low-density amorphous InGaZnO4 (4.75 g/cm³), 10 O atoms (those within 4 Å of the defect) at an O vacancy (charge 0; the missing O was bonded to 1 In and 3 Zn; nearest metals Zn at 1.6 Å, In at 1.6 Å, Zn at 2.3 Å, Zn at 3.0 Å and Zn at 3.1 Å) by r²SCAN (remark: not checked against measurements; a learned potential made the glass; includes a lasting rearrangement of the glass) => mean initial-state ΔEB(O 1s) relative to the same atoms with no defect 0.05 eV